Relaxed structures from a DFT study of the step Si-H* + Hf(MeCp)2Me(OMe) → Si-Hf(MeCp)2(OMe)* + CH4 on Si(100)-(2×1), with one H on each dimer atom

They can include metastable forms, forms that only their symmetry keeps from distorting, and reference structures, such as a clean host or a free molecule. Many lattices were held, and may come from another functional. Learned potentials proposed many of the starting structures, and made any amorphous part.

A slab (13 C, 40 H, 1 Hf, 1 O and 56 Si atoms), relaxed in r2SCAN+rVV10 with the first 32 atoms held:
111
Lattice="10.8715 0 0 0 10.8715 0 0 0 26" pbc="T T F"
H 0.806 0.806 4.756
H 6.239 0.804 4.75
H 1.912 1.912 4.756
H 7.35 1.914 4.75
H 3.524 3.524 4.756
H 8.957 3.522 4.75
H 4.63 4.63 4.756
H 10.068 4.632 4.75
H 0.804 6.239 4.75
H 6.242 6.242 4.756
H 7.348 7.348 4.756
H 1.914 7.35 4.75
H 3.522 8.957 4.75
H 8.959 8.959 4.756
H 4.632 10.068 4.75
H 10.066 10.066 4.756
Si 0 0 5.678
Si 5.436 0 5.678
Si 2.718 2.718 5.678
Si 8.154 2.718 5.678
Si 0 5.436 5.678
Si 5.436 5.436 5.678
Si 2.718 8.154 5.678
Si 8.154 8.154 5.678
Si 4.077 1.359 7.037
Si 9.513 1.359 7.037
Si 1.359 4.077 7.037
Si 6.795 4.077 7.037
Si 4.077 6.795 7.037
Si 9.513 6.795 7.037
Si 1.359 9.513 7.037
Si 6.795 9.513 7.037
Si 8.132 0.024 8.396
Si 5.466 2.689 8.394
Si 10.845 2.737 8.391
Si 8.175 5.409 8.396
Si 2.694 5.461 8.387
Si 0.02 8.135 8.39
Si 5.414 8.181 8.389
Si 2.744 10.852 8.396
Si 1.348 1.353 9.669
Si 4.079 4.076 9.651
Si 6.797 6.804 9.662
Si 9.513 9.515 9.67
Si 6.801 1.357 9.845
Si 9.494 4.05 9.835
Si 1.358 6.799 9.82
Si 4.101 9.532 9.834
Si 10.859 0.002 10.998
Si 2.717 2.72 10.959
Si 5.435 5.438 10.962
Si 8.147 8.167 10.985
Si 10.853 5.426 11.191
Si 2.728 8.173 11.197
Si 8.155 2.685 11.279
Si 5.472 10.87 11.27
Si 1.411 4.006 12.423
Si 4.154 6.747 12.426
Si 9.433 6.851 12.432
Si 4.007 1.46 12.464
Si 6.697 4.156 12.475
Si 6.946 9.459 12.537
Si 1.299 9.583 12.451
Si 9.569 1.209 12.55
Si 3.16 4.997 13.623
Si 10.397 8.606 13.641
Si 2.223 0.516 13.663
Si 0.513 2.218 13.66
Si 4.841 3.311 13.668
Si 7.643 5.945 13.67
Si 5.938 7.653 13.666
Si 8.715 10.305 13.921
H 5.631 0.048 14.808
H 7.431 2.063 14.754
H 2.786 5.369 15.023
H 10.868 8.109 14.971
H 2.617 0.151 15.06
H 0.191 2.641 15.057
H 5.096 3.05 15.107
H 8.039 5.552 15.058
H 5.511 7.994 15.055
C 7.019 1.6 15.64
C 6.06 0.542 15.669
H 0.365 10.525 15.742
H 6.662 6.863 16.741
Hf 8.184 10.515 16.654
C 10.685 10.561 16.669
H 4.678 9.285 16.791
O 7.422 8.758 16.88
C 5.743 0.257 17.008
H 10.39 1.871 16.986
C 7.304 1.959 16.964
H 10.477 8.407 17.211
C 10.255 0.859 17.337
H 7.995 2.727 17.28
H 8.29 6.97 17.442
C 7.31 7.467 17.386
C 10.312 9.446 17.461
C 4.755 10.121 17.488
H 3.763 10.576 17.579
C 6.565 1.089 17.819
H 6.869 7.484 18.391
C 9.607 0.46 18.531
H 5.033 9.724 18.468
C 9.651 9.916 18.62
H 6.549 1.118 18.901
H 9.167 1.119 19.267
H 9.09 8.036 19.489
C 9.142 9.092 19.757
H 8.146 9.409 20.079
H 9.808 9.183 20.621

A slab (13 C, 40 H, 1 Hf, 1 O and 56 Si atoms), relaxed in rev-vdW-DF2 with the first 32 atoms held:
111
Lattice="10.8715 0 0 0 10.8715 0 0 0 26" pbc="T T F"
H 0.806 0.806 4.756
H 6.239 0.804 4.75
H 1.912 1.912 4.756
H 7.35 1.914 4.75
H 3.524 3.524 4.756
H 8.957 3.522 4.75
H 4.63 4.63 4.756
H 10.068 4.632 4.75
H 0.804 6.239 4.75
H 6.242 6.242 4.756
H 7.348 7.348 4.756
H 1.914 7.35 4.75
H 3.522 8.957 4.75
H 8.959 8.959 4.756
H 4.632 10.068 4.75
H 10.066 10.066 4.756
Si 0 0 5.678
Si 5.436 0 5.678
Si 2.718 2.718 5.678
Si 8.154 2.718 5.678
Si 0 5.436 5.678
Si 5.436 5.436 5.678
Si 2.718 8.154 5.678
Si 8.154 8.154 5.678
Si 4.077 1.359 7.037
Si 9.513 1.359 7.037
Si 1.359 4.077 7.037
Si 6.795 4.077 7.037
Si 4.077 6.795 7.037
Si 9.513 6.795 7.037
Si 1.359 9.513 7.037
Si 6.795 9.513 7.037
Si 8.132 0.024 8.408
Si 5.467 2.688 8.406
Si 10.846 2.736 8.403
Si 8.175 5.408 8.408
Si 2.695 5.46 8.398
Si 0.019 8.136 8.401
Si 5.415 8.181 8.402
Si 2.744 10.852 8.409
Si 1.347 1.352 9.694
Si 4.08 4.075 9.673
Si 6.798 6.803 9.686
Si 9.513 9.515 9.695
Si 1.359 6.8 9.837
Si 6.801 1.356 9.868
Si 9.492 4.045 9.855
Si 4.105 9.535 9.855
Si 10.858 0.001 11.037
Si 2.719 2.719 10.993
Si 5.436 5.435 10.995
Si 8.147 8.168 11.021
Si 10.853 5.425 11.213
Si 2.73 8.176 11.221
Si 8.156 2.68 11.312
Si 5.475 10.87 11.304
Si 4.011 1.461 12.51
Si 1.409 4.009 12.459
Si 6.697 4.151 12.518
Si 4.154 6.751 12.462
Si 9.437 6.846 12.47
Si 1.305 9.581 12.494
Si 9.564 1.203 12.602
Si 6.952 9.463 12.587
Si 2.226 0.516 13.717
Si 0.51 2.225 13.712
Si 4.837 3.317 13.725
Si 3.151 5.008 13.673
Si 7.649 5.939 13.721
Si 5.937 7.653 13.716
Si 10.409 8.593 13.695
Si 8.721 10.297 13.995
H 5.642 0.033 14.824
H 7.46 2.054 14.774
H 0.019 8.079 15.031
H 2.622 0.144 15.126
H 0.185 2.664 15.119
H 2.766 5.39 15.081
H 8.056 5.535 15.117
H 5.493 7.992 15.114
H 5.092 3.055 15.177
C 6.065 0.538 15.694
C 7.032 1.596 15.666
H 0.367 10.526 15.816
Hf 8.172 10.512 16.728
C 10.676 10.568 16.746
H 6.656 6.834 16.794
H 4.633 9.297 16.819
C 5.725 0.269 17.036
H 10.374 1.892 17.044
C 7.298 1.973 16.995
O 7.413 8.744 16.95
H 7.988 2.753 17.313
H 10.481 8.406 17.305
C 10.238 0.875 17.406
C 7.309 7.441 17.447
H 8.299 6.945 17.497
C 4.714 10.147 17.514
C 10.306 9.454 17.55
H 3.718 10.619 17.583
C 6.541 1.111 17.852
H 6.866 7.449 18.462
H 4.971 9.755 18.511
C 9.588 0.481 18.607
C 9.639 9.933 18.709
H 6.505 1.157 18.941
H 9.144 1.15 19.344
H 9.075 8.051 19.604
C 9.14 9.117 19.863
H 8.145 9.447 20.203
H 9.827 9.209 20.723

A slab (13 C, 40 H, 1 Hf, 1 O and 56 Si atoms), relaxed in PBEsol with the first 32 atoms held:
111
Lattice="10.8715 0 0 0 10.8715 0 0 0 26" pbc="T T F"
H 0.806 0.806 4.756
H 6.239 0.804 4.75
H 1.912 1.912 4.756
H 7.35 1.914 4.75
H 3.524 3.524 4.756
H 8.957 3.522 4.75
H 4.63 4.63 4.756
H 10.068 4.632 4.75
H 0.804 6.239 4.75
H 6.242 6.242 4.756
H 7.348 7.348 4.756
H 1.914 7.35 4.75
H 3.522 8.957 4.75
H 8.959 8.959 4.756
H 4.632 10.068 4.75
H 10.066 10.066 4.756
Si 0 0 5.678
Si 5.436 0 5.678
Si 2.718 2.718 5.678
Si 8.154 2.718 5.678
Si 0 5.436 5.678
Si 5.436 5.436 5.678
Si 2.718 8.154 5.678
Si 8.154 8.154 5.678
Si 4.077 1.359 7.037
Si 9.513 1.359 7.037
Si 1.359 4.077 7.037
Si 6.795 4.077 7.037
Si 4.077 6.795 7.037
Si 9.513 6.795 7.037
Si 1.359 9.513 7.037
Si 6.795 9.513 7.037
Si 8.13 0.025 8.394
Si 5.468 2.687 8.393
Si 10.845 2.739 8.391
Si 8.176 5.408 8.398
Si 2.693 5.462 8.386
Si 0.021 8.134 8.389
Si 5.412 8.182 8.389
Si 2.744 10.85 8.398
Si 4.078 4.075 9.648
Si 1.344 1.352 9.671
Si 6.797 6.806 9.664
Si 9.511 9.515 9.668
Si 6.8 1.355 9.845
Si 9.495 4.049 9.837
Si 1.358 6.799 9.819
Si 4.101 9.531 9.836
Si 10.851 0.002 11.003
Si 2.717 2.718 10.959
Si 5.434 5.436 10.96
Si 8.146 8.172 10.991
Si 10.855 5.429 11.19
Si 2.726 8.171 11.197
Si 8.159 2.679 11.276
Si 5.474 10.864 11.269
Si 1.413 4.007 12.421
Si 4.153 6.744 12.426
Si 9.436 6.856 12.432
Si 1.292 9.579 12.449
Si 4.008 1.452 12.457
Si 6.7 4.149 12.461
Si 6.951 9.468 12.547
Si 9.557 1.201 12.558
Si 2.214 0.517 13.65
Si 0.512 2.214 13.648
Si 3.17 4.985 13.621
Si 10.382 8.622 13.645
Si 4.848 3.301 13.654
Si 7.64 5.943 13.65
Si 5.945 7.648 13.657
Si 8.702 10.316 13.956
H 5.634 0.028 14.831
H 7.427 2.061 14.781
H 2.798 5.353 15.036
H 10.86 8.121 14.988
H 2.598 0.154 15.066
H 0.202 2.632 15.065
H 5.125 3.025 15.103
H 8.031 5.55 15.055
H 5.535 7.976 15.072
C 6.063 0.526 15.706
C 7.014 1.593 15.678
H 0.332 10.541 15.708
H 6.819 6.817 16.653
Hf 8.18 10.52 16.695
C 10.66 10.581 16.655
O 7.437 8.756 16.921
H 4.777 9.196 16.889
C 5.746 0.234 17.048
H 10.36 1.903 16.954
C 7.299 1.951 17.006
H 10.482 8.42 17.213
C 10.235 0.884 17.324
H 7.989 2.733 17.326
C 7.376 7.446 17.375
H 8.387 7.003 17.498
C 10.31 9.469 17.465
C 4.761 10.096 17.525
H 3.737 10.512 17.491
C 6.565 1.073 17.86
H 6.848 7.392 18.349
C 9.611 0.49 18.535
H 4.966 9.789 18.564
C 9.667 9.944 18.638
H 6.546 1.103 18.952
H 9.177 1.158 19.282
H 8.982 8.09 19.504
C 9.197 9.13 19.797
H 8.286 9.552 20.253
H 9.972 9.098 20.585
